Simulation summary

Task: estimate the DFT (r2SCAN) result for V_O–F complex near the a-Hf0.5Zr0.5O2/a-SiO2 interface (depth in a-Hf0.5Zr0.5O2 = 0.3 Å, relative to interface 1) (remark: one site in one model; a lower structure may be missing; not checked against measurements).
Answer: energy to release F to an interstitial site 4.8 Å into amorphous SiO2, Fermi level at the VBM of amorphous Hf0.5Zr0.5O2 3.48 eV and EB, positive when bound, relative to interstitial F 4.8 Å deep in amorphous SiO2, EF at the centre of the amorphous Hf0.5Zr0.5O2 gap 3.48 eV